First-principles data

Within TASK, RaSnCl6 (R-3) (remark: doubtful) is found to have a hole effective mass mh* harmonically averaged over directions of 4.091 mₑ.
ordered Ga0.5Al0.5P0.5As0.5 (P3m1, No. 156) (+3% biaxial strain in the (0001) plane) was studied in DFT-PBEsol, where its hole effective mass mh* harmonically averaged over directions equals 0.333 mₑ, its strain energy Es equals 19.75 meV per atom and its mean in-plane stress (negative in compression) equals 4.807 GPa.
Al2In3B3P8 (P222, No. 16) (+1% biaxial strain in the (010) plane) was studied in MS-B86bl, where its hole effective mass mh* harmonically averaged over directions equals 0.273 mₑ, its strain energy Es equals 1.823 meV per atom and its mean in-plane stress (negative in compression) equals 1.604 GPa.
La2O3 (lanthanum oxide) (Pnma, No. 62) (+0.5% biaxial strain in the (100) plane) was studied in DFT-r2SCAN, where its hole effective mass mh* harmonically averaged over directions equals 2.502 mₑ, its strain energy Es equals 0.383 meV per atom and its mean in-plane stress (negative in compression) equals 0.908 GPa.